Simulation summary

Within r²SCAN, MgZnW₂O₈ (P2) is found to have an electron effective mass m* of 1.78 m_e.

The (11-20) surface of NaZrS2 (R-3m) (3.6 Å film) was studied in r2SCAN+SOC, where its work function φ equals 3.36 eV.

Be₄SiGe₃P₂Sb₂As₄ (P1) was studied in r²SCAN, where its mean separation ⟨d⟩ between silicon and its 4 closest neighbors equals 2.410 Å.

TaPt₂ (I4/mmm) was studied in r2SCAN+SOC (remark: doubtful: it includes the strain energy of another functional's geometry), where its ΔHf equals -0.79 eV per atom.

In substituting for Ge (3-fold site) in ZrGe2N4 (R3m) (1 in 8) was studied in TPSS (remark: doubtful: it includes the strain energy of another functional's geometry), where its ΔE_sub equals 1.15 eV.

O substituting for N in Ti6CN2 (P42/mnm) (1 in 8) was studied in HSE06, where its electronic density of states near the Fermi level (within about 0.4 eV) equals 0.352 states/eV per atom.

Within PBEsol+DMFT, YMn₂Al₅ (I4/mmm) is found to have a maximum PM-phase persistent d-shell moment of 2.690 Bohr magnetons and a maximum short-time (τ = 0) d-shell moment of 3.062 Bohr magnetons.

MnFe (R-3m) was studied in r2SCAN-L, where its net spin moment equals 1.53 μB/atom.

Co₂IrCu₂Al₃ (Pmm2) was studied in r²SCAN, where its computed band-gap energy equals 0.00 eV.

Within PBEsol, a neutral N vacancy (next to 6 In) in ScInN₂ (Pmmm) (24-atom supercell, referenced to the pure elements) is found to have a ΔEf of 1.75 eV.

Within MACE-MPA-0 (machine-learned potential), HfZrVSe₆ (R3) (remark: doubtful: it includes the strain energy of another functional's geometry) is found to have a mixing energy relative to Zr₂VSe₆ and Hf₂VSe₆ in the R-3 structure of 1.286 meV atom⁻¹.

the (0 0 1) Sc₃AlN₄ surface (Pmmn) (slab thickness = 12.3 Å) was studied in HSE03, where its computed band-gap energy equals 1.36 eV.

Co₂PtNi₉ (P-3m1) was studied in HSE06, where its V/N equals 11.9 Å3/atom.

In on the Mg site in Mg₂VO₄ (Fd-3m) (1-in-8 replacement) was studied in MVS, where its electronic density of states near the Fermi level (within about 0.4 eV) equals 0.361 states/eV per atom, its spin polarization P close to the Fermi level equals 100 %, its total spin moment per cell equals 4.999 Bohr magnetons and its largest local spin magnetic moment μ_spin equals 1.254 Bohr magnetons.

Within HSE06, BaPb₂Br₃I₃ (P-6) is found to have an electron effective mass m* of 0.67 m_e.

A neutral Si vacancy in K3SiTe3 (C2/m) (28-atom cell) was studied in PBEsol, where its computed largest eigenvalue gap in the neighborhood of the Fermi level equals 0.959 eV and its computed energy gap between occupied and unoccupied states equals 0.959 eV.

Within HSE06, W on the Ti site (4-fold site) in ZrTi₂NiSi₄ (Pm) (x_W = 25%) is found to have an electronic density of states near the Fermi level (within about 0.4 eV) of 0.330 states/eV per atom.

Within r2SCAN+D3(BJ)-ATM, As₃Se₂ (R-3m) is found to have an electronic density of states near the Fermi level (within about 0.4 eV) of 0.406 states/eV per atom.

Within HSE06, a neutral Au vacancy in K2AuBr4 (P4/mmm) (28-atom cell, from the pure elements) (remark: doubtful: it includes the strain energy of another functional's geometry) is found to have a ΔEf of 0.13 eV.

WRuCo2 (P4/mmm) was studied in PBEsol, where its electronic density of states near the Fermi level (within about 0.4 eV) equals 0.879 states/eV per atom.

Within LDA, the (1 1 0) Y₄ZnAl₃ surface (P4/mmm) (slab thickness = 7.5 Å) (remark: doubtful: it includes the strain energy of another functional's geometry) is found to have a surface energy γ of 1.42 J/m².

the (1 1 0) V₂NiCu surface (P4/mmm) (slab thickness = 5.3 Å) was studied in r2SCAN+rVV10, where its work function φ equals 4.33 eV.

the (1 0 0) copper molybdate-III surface (slab thickness = 13.9 Å) was studied in TM (remark: not the ground state), where its net spin moment equals 0.16 μB/atom.

Within HSE06, the (110) surface of B2NP (Pmc21) (12.5 Å film) is found to have a computed direct gap Eg,dir of 2.082 eV.